[DFT (r2SCAN)] olivine-type Mg₂Se₄Si, at 300 K: median group velocity vg of the heat carriers in the most thermally resistive direction = 1.6 km/s, median τph (heat carriers, lowest-κ direction) = 13 ps
[r2SCAN+rVV10] Mo₃Se₆Te₂W (space group P6̄m2, #187), at 600 K: median group velocity vg of the heat carriers in the most thermally resistive direction = 1.3 km/s, median τph (heat carriers, lowest-κ direction) = 52 ps
[r2SCAN+rVV10] PbO (lead(II) oxide) (space group Pmn2₁, #31), at 300 K: median heat-carrier speed in the most thermally conductive direction = 1.9 km/s, median lifetime of heat-carrying phonons along the direction of highest thermal conductivity = 6.7 ps
[DFT (r2SCAN)] CdLi₂O₄Si (space group Pmn2₁, #31), at 300 K: median group velocity vg of the heat carriers in the most thermally resistive direction = 1.8 km/s, median τph (heat carriers, lowest-κ direction) = 22 ps
[r2SCAN+rVV10] GaSe₂ (space group P1, #1), at 600 K: median heat-carrier speed in the most thermally conductive direction = 1.6 km/s, median lifetime of heat-carrying phonons along the direction of highest thermal conductivity = 7.0 ps
[DFT (r2SCAN)] ClLuO₃Se (space group Pnma, #62), at 300 K: median group velocity vg of the heat carriers in the most thermally resistive direction = 1.4 km/s, median τph (heat carriers, lowest-κ direction) = 11 ps
[DFT (r2SCAN)] carlfriesite (CaO₈Te₃), at 600 K: median group velocity vg of the heat carriers in the most thermally resistive direction = 1.6 km/s, median τph (heat carriers, lowest-κ direction) = 5.6 ps
[DFT (r2SCAN)] wolframite-type zinc tungstate, at 300 K: median heat-carrier speed in the most thermally conductive direction = 2.2 km/s, median lifetime of heat-carrying phonons along the direction of highest thermal conductivity = 4.9 ps
[DFT (r2SCAN)] Bi₂BrO₄Sm (space group P4/mmm, #123), at 600 K: median heat-carrier speed in the most thermally conductive direction = 1.9 km/s, median lifetime of heat-carrying phonons along the direction of highest thermal conductivity = 7.0 ps
[r2SCAN+rVV10] demicheleite-(Cl) (bismuth sulfochloride) (space group Pnma, #62), at 300 K: median group velocity vg of the heat carriers in the most thermally resistive direction = 1.1 km/s, median τph (heat carriers, lowest-κ direction) = 20 ps
[r2SCAN+U+rVV10] FMn₅O₉ (space group P1, #1), at 600 K: median group velocity vg of the heat carriers in the most thermally resistive direction = 1.7 km/s, median τph (heat carriers, lowest-κ direction) = 15 ps
[r2SCAN+rVV10] InMnSe₃Y (space group P2₁/m, #11), at 300 K: median heat-carrier speed in the most thermally conductive direction = 0.99 km/s, median lifetime of heat-carrying phonons along the direction of highest thermal conductivity = 2.7 ps
[r2SCAN+rVV10] Ba₂BiInS₅ (space group Cmc2₁, #36), at 300 K: median group velocity vg of the heat carriers in the most thermally resistive direction = 1.5 km/s, median τph (heat carriers, lowest-κ direction) = 24 ps
[r2SCAN+rVV10] Ge₂SSe (space group P2₁/m, #11), at 300 K: median heat-carrier speed in the most thermally conductive direction = 1.7 km/s, median lifetime of heat-carrying phonons along the direction of highest thermal conductivity = 11 ps
[DFT (r2SCAN)] BaTa₂O₆ (barium metatantalate) (space group Pbam, #55), at 600 K: median heat-carrier speed in the most thermally conductive direction = 3.0 km/s, median lifetime of heat-carrying phonons along the direction of highest thermal conductivity = 0.76 ps
[r2SCAN+rVV10] AsGeSe (space group C2/m, #12), at 300 K: median group velocity vg of the heat carriers in the most thermally resistive direction = 1.0 km/s, median τph (heat carriers, lowest-κ direction) = 25 ps